optB88-vdW//rev-vdW-DF2 predicts that an overlayer of N atoms on C49-TiSi$_{2}$(021) (Si termination, a < c < b) (lateral cell area: 1.36 nm²) (remark: not checked against measurements) has a mean formation energy per adsorbate (0.7 per nm², against N2(g)) of -1.40 eV, a mean formation energy per adsorbate (2.2 per nm², against N2(g)) of -1.39 eV, a mean formation energy per adsorbate (3.7 per nm², against N2(g)) of -1.36 eV and a mean formation energy per adsorbate (5.9 per nm², against N2(g)) of -1.22 eV.
r2SCAN+rVV10//rev-vdW-DF2 predicts that an adlayer of (CH$_{3}$)$_{3}$CN on the Si termination of Mo$_{3}$Si(110) (lateral cell area: 2.03 nm²) (remark: not checked against measurements; a forced packing, past saturation; lies above a mixture of thinner and denser layers in rev-vdW-DF2) has a mean formation energy per adsorbate (4.4 per nm², against CH4(g), NH3(g) and H2(g)) of 3.36 eV.
rev-vdW-DF2 predicts that P/NiSi(111) adlayer system with atomic P on the mixed Ni/Si termination (lateral cell area: 1.16 nm²) (remark: not checked against measurements) has a mean formation energy per adsorbate (0.9 per nm², against PH3(g) and H2(g)) of -1.21 eV, a mean formation energy per adsorbate (2.6 per nm², against PH3(g) and H2(g)) of -1.17 eV, a mean formation energy per adsorbate (5.2 per nm², against PH3(g) and H2(g)) of -0.97 eV, a mean formation energy per adsorbate (7.8 per nm², against PH3(g) and H2(g)) of -0.80 eV, a mean formation energy per adsorbate (10.4 per nm², against PH3(g) and H2(g)) of -0.63 eV and a mean formation energy per adsorbate (13.0 per nm², against PH3(g) and H2(g)) of -0.54 eV.
RPBE//rev-vdW-DF2 gives an adlayer of OH on the Si termination of CoSi$_{2}$(111) (lateral cell area: 1.12 nm²) (remark: not checked against measurements; the surface itself rearranges; lies above a mixture of thinner and denser layers in rev-vdW-DF2; may be far too high, as forms that rebuild the surface were set aside) a mean formation energy per adsorbate (16.1 per nm², against H2O(g) and H2(g)) of -0.34 eV.
RPBE//rev-vdW-DF2 gives CHC adsorbed on Hf/N-terminated HfN(100) (lateral cell area: 1.03 nm²) (remark: not checked against measurements; the surface itself rearranges; at best metastable in rev-vdW-DF2; the program warned about an electronic state) a mean formation energy per adsorbate (11.7 per nm², against CH4(g) and H2(g)) of 4.58 eV.
RPBE//rev-vdW-DF2 gives (CH$_{3}$)$_{3}$CN adlayer/β-Mo$_{2}$N(001) (Mo/N-terminated) (lateral cell area: 1.08 nm²) (remark: not checked against measurements; a forced packing, past saturation) a mean formation energy per adsorbate (4.6 per nm², against CH4(g), NH3(g) and H2(g)) of 4.93 eV and a mean formation energy per adsorbate (5.6 per nm², against CH4(g), NH3(g) and H2(g)) of 5.96 eV.
RPBE//rev-vdW-DF2 gives a layer of atomic iodine adsorbed on the silicon-terminated (10$\bar{1}$1) face of hexagonal MoSi$_{2}$ (lateral cell area: 1.07 nm²) (remark: not checked against measurements) a mean formation energy per adsorbate (5.6 per nm², against I2(g)) of -0.75 eV.
optB88-vdW//rev-vdW-DF2 predicts that Al adatom overlayer on Co(0001) (lateral cell area: 0.85 nm²) (remark: not checked against measurements; lies above a mixture of thinner and denser layers in rev-vdW-DF2) has a mean formation energy per adsorbate (4.7 per nm², against Al(s)) of -0.59 eV, a mean formation energy per adsorbate (7.1 per nm², against Al(s)) of -0.72 eV and a mean formation energy per adsorbate (16.5 per nm², against Al(s)) of -0.51 eV.
r2SCAN+rVV10//rev-vdW-DF2 gives titanium adatom layer on the TiN(100) surface exposing both nitrogen and titanium (lateral cell area: 1.07 nm²) (remark: not checked against measurements; may include the slab's own magnetism; the program warned about an electronic state) a mean formation energy per adsorbate (14.9 per nm², against Ti(s)) of 0.18 eV.
r2SCAN+rVV10//rev-vdW-DF2 predicts that an adlayer of Cp on Mo(111) (1.55 nm² cell) (remark: not checked against measurements) has a mean formation energy per adsorbate (5.2 per nm², against CH4(g) and H2(g)) of 5.46 eV.
r2SCAN+rVV10//rev-vdW-DF2 predicts that C/ε-TaN(10$\bar{1}$1) (atomic adlayer, N-terminated substrate) (lateral cell area: 1.12 nm²) (remark: not checked against measurements; the surface itself rearranges) has a mean formation energy per adsorbate (8.9 per nm², against CH4(g) and H2(g)) of 2.98 eV, a mean formation energy per adsorbate (9.8 per nm², against CH4(g) and H2(g)) of 3.03 eV, a mean formation energy per adsorbate (10.7 per nm², against CH4(g) and H2(g)) of 3.11 eV and a mean formation energy per adsorbate (11.6 per nm², against CH4(g) and H2(g)) of 3.27 eV.
RPBE//rev-vdW-DF2 gives SiCl/Ni(111) (lateral cell area: 0.85 nm²) (remark: not checked against measurements; a forced packing, past saturation; lies above a mixture of thinner and denser layers in rev-vdW-DF2) a mean formation energy per adsorbate (11.8 per nm², against SiH4(g), HCl(g) and H2(g)) of -0.43 eV.
r2SCAN+rVV10//rev-vdW-DF2 predicts that C/NbSi$_{2}$(10$\bar{1}$2) adlayer system with atomic C on the Si termination (lateral cell area: 1.53 nm²) (remark: not checked against measurements) has a mean formation energy per adsorbate (0.7 per nm², against CH4(g) and H2(g)) of 2.01 eV.
optB88-vdW//rev-vdW-DF2 gives SiCl/Pt(111) (lateral cell area: 1.29 nm²) (remark: the surface itself rearranges) a mean formation energy per adsorbate (4.7 per nm², against SiH4(g), HCl(g) and H2(g)) of -3.05 eV and a mean formation energy per adsorbate (7.8 per nm², against SiH4(g), HCl(g) and H2(g)) of -2.73 eV.
rev-vdW-DF2 gives an adlayer of OH on the Al termination of Al$_{3}$Ta(110) (lateral cell area: 1.4 nm²) (remark: not checked against measurements) a mean formation energy per adsorbate (0.7 per nm², against H2O(g) and H2(g)) of -1.46 eV, a mean formation energy per adsorbate (2.2 per nm², against H2O(g) and H2(g)) of -1.49 eV and a mean formation energy per adsorbate (4.3 per nm², against H2O(g) and H2(g)) of -1.46 eV.
RPBE//rev-vdW-DF2 predicts that HCOO/Ir(111) (lateral cell area: 1.03 nm²) (remark: a forced packing, past saturation) has a mean formation energy per adsorbate (10.7 per nm², against H2O(g), CH4(g) and H2(g)) of 3.13 eV and a mean formation energy per adsorbate (11.6 per nm², against H2O(g), CH4(g) and H2(g)) of 3.48 eV.
RPBE//rev-vdW-DF2 predicts that an adlayer of RhCp on Rh(211) (lateral cell area: 1.78 nm²) (remark: not checked against measurements; lies above a mixture of thinner and denser layers in rev-vdW-DF2) has a mean formation energy per adsorbate (3.9 per nm², against Rh(s), CH4(g) and H2(g)) of 6.57 eV.
rev-vdW-DF2 gives Me-amd/CoSi(100) (Co/Si-terminated) (1.56 nm² cell, Me-amd: N,N'-dimethylacetamidinate) (remark: not checked against measurements; a forced packing, past saturation) a mean formation energy per adsorbate (5.1 per nm², against CH4(g), NH3(g) and H2(g)) of 4.56 eV.
r2SCAN+rVV10//rev-vdW-DF2 predicts that an adlayer of OH on Al/Co-terminated CoAl(110) (0.91 nm² cell) (remark: not checked against measurements; the surface itself rearranges; at best metastable in rev-vdW-DF2; the energy of spin polarization is rev-vdW-DF2's; the slab's lower magnetic state isn't used) has a mean formation energy per adsorbate (15.4 per nm², against H2O(g) and H2(g)) of -0.87 eV.
RPBE//rev-vdW-DF2 gives Cp/Ru(10$\bar{1}$1) (lateral cell area: 0.93 nm²) (remark: not checked against measurements; a forced packing, past saturation) a mean formation energy per adsorbate (4.3 per nm², against CH4(g) and H2(g)) of 6.74 eV.
rev-vdW-DF2 gives an adlayer of CN on the Si termination of NiSi$_{2}$(111) (lateral cell area: 1.15 nm²) (remark: not checked against measurements; the surface itself rearranges; may be far too high, as forms that rebuild the surface were set aside) a mean formation energy per adsorbate (15.6 per nm², against CH4(g), NH3(g) and H2(g)) of 2.98 eV.
r2SCAN+rVV10//rev-vdW-DF2 predicts that an adlayer of CH$_{3}$O on the Si termination of Mo$_{5}$Si$_{3}$(110) (lateral cell area: 1.01 nm²) (remark: not checked against measurements; the surface itself rearranges; at best metastable in rev-vdW-DF2) has a mean formation energy per adsorbate (11.9 per nm², against CH4(g), H2O(g) and H2(g)) of 0.81 eV.
rev-vdW-DF2 gives an adlayer of SiCl on Ru/Si-terminated CsCl-type RuSi(110) (0.97 nm² cell) (remark: not checked against measurements) a mean formation energy per adsorbate (9.3 per nm², against SiH4(g), HCl(g) and H2(g)) of -1.24 eV and a mean formation energy per adsorbate (10.3 per nm², against SiH4(g), HCl(g) and H2(g)) of -1.07 eV.
rev-vdW-DF2 gives O/RhAl(110) adlayer system with atomic O on the mixed Al/Rh termination (lateral cell area: 1.01 nm²) (remark: not checked against measurements; the surface itself rearranges; at best metastable in rev-vdW-DF2; lies above a mixture of thinner and denser layers in rev-vdW-DF2; may be far too high, as forms that rebuild the surface were set aside) a mean formation energy per adsorbate (13.8 per nm², against O2(g)) of -2.57 eV.
RPBE//rev-vdW-DF2 predicts that an adlayer of CuCp on Cu(111) (1.41 nm² cell) (remark: not checked against measurements) has a mean formation energy per adsorbate (0.7 per nm², against Cu(s), CH4(g) and H2(g)) of 6.90 eV, a mean formation energy per adsorbate (1.4 per nm², against Cu(s), CH4(g) and H2(g)) of 7.11 eV, a mean formation energy per adsorbate (2.1 per nm², against Cu(s), CH4(g) and H2(g)) of 7.25 eV, a mean formation energy per adsorbate (2.8 per nm², against Cu(s), CH4(g) and H2(g)) of 7.18 eV, a mean formation energy per adsorbate (3.5 per nm², against Cu(s), CH4(g) and H2(g)) of 7.38 eV and a mean formation energy per adsorbate (5.0 per nm², against Cu(s), CH4(g) and H2(g)) of 7.74 eV.
r2SCAN+rVV10//rev-vdW-DF2 gives CH$_{2}$CHCH$_{2}$/PtSi(011), Si-terminated (axes b < a < c) (lateral cell area: 1.58 nm²) (remark: not checked against measurements; the surface itself rearranges) a mean formation energy per adsorbate (7.6 per nm², against CH4(g) and H2(g)) of 3.15 eV.
r2SCAN+rVV10//rev-vdW-DF2 gives OH adsorbed on Al/Sc-terminated Al$_{3}$Sc(111) (lateral cell area: 1.16 nm²) (remark: not checked against measurements) a mean formation energy per adsorbate (0.9 per nm², against H2O(g) and H2(g)) of -1.62 eV, a mean formation energy per adsorbate (3.4 per nm², against H2O(g) and H2(g)) of -1.57 eV, a mean formation energy per adsorbate (6.9 per nm², against H2O(g) and H2(g)) of -1.54 eV, a mean formation energy per adsorbate (10.3 per nm², against H2O(g) and H2(g)) of -1.51 eV and a mean formation energy per adsorbate (13.8 per nm², against H2O(g) and H2(g)) of -1.46 eV.
optB88-vdW//rev-vdW-DF2 gives P/θ-CuAl$_{2}$(001) adlayer system with atomic P on the Al termination (lateral cell area: 1.46 nm²) (remark: not checked against measurements; lies above a mixture of thinner and denser layers in rev-vdW-DF2) a mean formation energy per adsorbate (2.7 per nm², against PH3(g) and H2(g)) of -1.52 eV.
rev-vdW-DF2 gives an adlayer of atomic F on Si-terminated TaSi2(10-12) (1.53 nm² cell) (remark: not checked against measurements; the surface itself rearranges; may be far too high, as forms that rebuild the surface were set aside) a mean formation energy per adsorbate (15.7 per nm², against F2(g)) of -3.84 eV and a mean formation energy per adsorbate (19.6 per nm², against F2(g)) of -3.80 eV.
optB88-vdW//rev-vdW-DF2 gives an adlayer of CH$_{3}$O on the Al termination of Al$_{3}$Ti(110) (lateral cell area: 1.4 nm²) (remark: not checked against measurements) a mean formation energy per adsorbate (0.7 per nm², against CH4(g), H2O(g) and H2(g)) of -0.40 eV, a mean formation energy per adsorbate (2.9 per nm², against CH4(g), H2O(g) and H2(g)) of -0.49 eV, a mean formation energy per adsorbate (4.3 per nm², against CH4(g), H2O(g) and H2(g)) of -0.45 eV, a mean formation energy per adsorbate (5.7 per nm², against CH4(g), H2O(g) and H2(g)) of -0.40 eV and a mean formation energy per adsorbate (7.1 per nm², against CH4(g), H2O(g) and H2(g)) of -0.38 eV.
rev-vdW-DF2 gives I/Ti$_{5}$Si$_{3}$(0001) adlayer system with atomic I on the mixed Si/Ti termination (lateral cell area: 1.44 nm²) (remark: not checked against measurements) a mean formation energy per adsorbate (2.1 per nm², against I2(g)) of -2.97 eV, a mean formation energy per adsorbate (4.2 per nm², against I2(g)) of -2.10 eV, a mean formation energy per adsorbate (6.3 per nm², against I2(g)) of -1.75 eV, a mean formation energy per adsorbate (7.6 per nm², against I2(g)) of -1.50 eV and a mean formation energy per adsorbate (9.0 per nm², against I2(g)) of -1.22 eV.
optB88-vdW//rev-vdW-DF2 predicts that CH$_{2}$CHCH$_{2}$ adsorbed on Al/Ir-terminated IrAl(110) (lateral cell area: 1.02 nm²) (remark: not checked against measurements) has a mean formation energy per adsorbate (1.0 per nm², against CH4(g) and H2(g)) of 2.01 eV, a mean formation energy per adsorbate (2.0 per nm², against CH4(g) and H2(g)) of 1.97 eV, a mean formation energy per adsorbate (2.9 per nm², against CH4(g) and H2(g)) of 2.05 eV, a mean formation energy per adsorbate (3.9 per nm², against CH4(g) and H2(g)) of 2.08 eV, a mean formation energy per adsorbate (4.9 per nm², against CH4(g) and H2(g)) of 2.45 eV and a mean formation energy per adsorbate (7.8 per nm², against CH4(g) and H2(g)) of 3.31 eV.